Simulation summary

- HZO (Pc), H_i-O_i associate, polar orthorhombic phase, Hf and Zr in alternate (001) planes, charge 0, spin 1/2, about C1 symmetry, nucleus: Zr with 7 O at 2.10 to 2.24 Å, 3.6 Å from the atom with the most spin: PBEsol on HSE06 geometries (remark: this charge is never the stable one) ⁹¹Zr quadrupole coupling constant CQ -15.8 MHz, integrated spin magnetization in the atom's Voronoi volume 0.006 electrons
- monoclinic zirconia (P2_1/c), N_i, charge -2, spin 1/2, about C1 symmetry, nucleus: Zr with 7 O at 2.08 to 2.40 Å and 1 N at 2.12 Å, 2.12 Å from the atom with the most spin: HSE06 (remark: this charge is never the stable one) ⁹¹Zr quadrupole coupling constant CQ 31.3 MHz, electric field gradient asymmetry parameter 0.28, integrated spin magnetization in the atom's Voronoi volume -0.018 electrons, s contribution to the site's PAW-sphere spin magnetisation -0.003 electrons, p-orbital spin population in the atom's PAW sphere -0.001 electrons, d-orbital spin population in the atom's PAW sphere -0.016 electrons